{"compound": "α-cristobalite SiO2(101) with single silanols (one OH per surface Si) at 4.9 per nm²", "system": "reaction O-CrO2Cl* + H2O → O-CrO2(OH)* + HCl (co-reactant's ligand exchange; following O-H* + CrO2Cl2 → O-CrO2Cl* + HCl; the grafted Cr is bonded to one O of the surface), 1.63 nm² cell", "method": "transition-state theory on r2SCAN+rVV10", "remark": "this method missed its lab check on barriers; the products lie above the transition state", "log10(rate/s⁻¹) per free site from the gas at 1 Torr, 100 °C": 0.0, "log10(rate/s⁻¹) per free site from the gas at 1 Torr, 200 °C": 0.5, "log10(rate/s⁻¹) per free site from the gas at 1 Torr, 300 °C": 0.9, "log10(rate/s⁻¹) per free site from the gas at 1 Torr, 400 °C": 1.2, "log10 of the rate constant in s⁻¹ from the adsorbed state at 100 °C": 2.6, "log10 of the rate constant in s⁻¹ from the adsorbed state at 200 °C": 4.9}